Calculated properties

Crystal & Case & Method & Remark & Stable charge with the Fermi level at the VBM of amorphous InGaZn4O7 [e] & Stable charge with the Fermi level at the CBM of amorphous InGaZn4O7 [e] \\
\hline
N_O defect near the interface between amorphous Al2O3 and the amorphous InGaZn4O7 beneath it & at a depth of 6.4 Å in amorphous InGaZn4O7 from interface 1 & r2SCAN & one site in one model; shallow levels aren't counted; includes a wider rearrangement of the stack & 3 & -1 \\